Formula  Symmetry  Theory  Plasma frequency [eV]  Rms Fermi velocity [×10⁵ m/s]  Resistivity times mean free path [×10⁻¹⁶ Ω m²]  Lowest plasma frequency [eV]  Highest plasma frequency [eV]  Resistivity times mean free path along best axis [×10⁻¹⁶ Ω m²]
Y-Sc-Al compound Y₄ScAl₂  #166  r²SCAN  2.62  2.61  20.3  2.47  2.89  17.8
Y-Zn-Bi compound Y₆Zn₂Bi  #71  r²SCAN  1.46  1.98  49.7  1.15  1.75  40.8
Ce-Pt-Pb compound Ce₂Pt₂Pb  #127  r²SCAN  2.70  2.85  21.9  2.56  2.94  18.5
Ba-La-Rh compound BaLa₂Rh  #166  r²SCAN  2.18  3.14  34.5  1.73  2.37  30.0
Ti2Pd3Sb  C2/m  r²SCAN  2.24  2.02  22.1  1.88  2.50  19.4
Bi₂La₆AsTe₃  #12  r²SCAN+rVV10  2.80  4.78  31.5  2.46  3.04  27.1
V-Mn-Pd compound VMn₂Pd₉  #123  r²SCAN  3.71  3.23  14.1  3.19  3.94  12.1
Rb₃InNp₃S₈ (rubidium indium neptunium sulfide)  #166  r²SCAN+rVV10  0.93  2.19  125  0.04  1.14  83.5
YZn3Ga2  C2/m  r²SCAN  4.11  7.55  23.1  3.68  4.44  19.8
NbFeNi14  P4/mmm  r²SCAN  3.19  1.91  13.0  2.55  3.47  11.9
HfZrNiSi2  C2/m  r²SCAN  2.78  2.70  19.9  2.54  3.14  17.4
Y-Au-Zn compound YAu₄Zn₃  #166  r²SCAN  6.32  8.73  11.3  4.86  6.94  9.70